| Crystal | Space group | Case | Theory | Vacuum work function [eV] |
|---|---|---|---|---|
| La3In5 | Cmcm, no. 63 | (001) surface, In termination above 2 La | r²SCAN | 3.48 |
| Ta4W3Fe | Pmmm, no. 47 | (001) surface, TaW termination above TaW and TaW | r²SCAN | 4.87 |